Calculated properties

With DFT-HSE06, we obtain for AuNbTa₂ [No. 123] an elastic constant C13 of 155.6 GPa, an elastic constant C33 of 269.6 GPa, an elastic constant C44 of 58.53 GPa, a Poisson's ratio (Hill average) of 0.361, a longitudinal speed of sound in a polycrystal of 4.313 km/s and a transverse speed of sound in a polycrystal of 2.013 km/s.
Calculations on AgBa₂P [No. 166] with DFT-PBEsol yield an elastic constant C13 of 17.89 GPa, an elastic constant C33 of 31.03 GPa, an elastic constant C44 of 16.32 GPa, a Poisson's ratio (Hill average) of 0.280, a longitudinal speed of sound in a polycrystal of 2.960 km/s and a transverse speed of sound in a polycrystal of 1.636 km/s.